Computed values

According to PBEsol+D3, Sb₄SiSe₄S₄ in No. 44 (remark: doubtful) has a hole mass (harmonic mean over directions) of 0.524 m_e.
At the optB88-vdW level, SrZn₂Sb₂O₈ in No. 147 (remark: doubtful) shows a hole mass (harmonic mean over directions) of 5.672 m_e.
At the r2SCAN+rVV10+SOC level, Zr₂TiS₃Se₃ in No. 8 shows a hole mass (harmonic mean over directions) of 0.249 m_e.
At the r2SCAN+D3(BJ) level, US₂Cl₂ in No. 166 (remark: doubtful) shows a hole mass (harmonic mean over directions) of 3.688 m_e.
At the r2SCAN+SOC level, GaAl₂B₂N₅ in No. 44 (remark: doubtful) shows a hole mass (harmonic mean over directions) of 0.683 m_e.
According to DFT (LDA), Ba₇SrS₈ in No. 187 has a hole mass (harmonic mean over directions) of 0.434 m_e.
According to DFT-PBEsol, La₂BiSbO₈ in No. 82 has a hole mass (harmonic mean over directions) of 3.291 m_e.
At the DFT-HSE06 level, Ag₂Al₂S₃O in No. 5 shows a hole mass (harmonic mean over directions) of 1.628 m_e.
At the DFT-r2SCAN level, CaSn₂Se₃ in No. 12 shows a hole mass (harmonic mean over directions) of 0.142 m_e.
At the r2SCAN+rVV10 level, tin(II) oxide in No. 29 shows a hole mass (harmonic mean over directions) of 0.830 m_e.
According to r2SCAN+D3(BJ), InGa₂S₂Se in No. 8 has a hole mass (harmonic mean over directions) of 0.689 m_e.
At the r2SCAN+D3(BJ) level, a 2D form of In₃Ga₅Se₄S₄ in No. 6 (1 layer) shows a hole mass (harmonic mean over directions) of 2.915 m_e.
At the DFT (LDA) level, a sheet of PbZnTe2 in P3m1 (2 layers) shows a hole mass (harmonic mean over directions) of 0.785 m_e.
According to DFT-HSE06, RaCa₂As₂ in No. 164 (remark: doubtful) has a hole mass (harmonic mean over directions) of 0.562 m_e.
According to DFT-r2SCAN, Sr₂Sb₂O₂Se₃ in No. 12 has a hole mass (harmonic mean over directions) of 0.359 m_e and a median energy of the optical transitions of 3.028 eV.
At the optPBE-vdW level, Cd₄Sn₂Se₃S₅ in No. 6 shows a hole mass (harmonic mean over directions) of 0.566 m_e.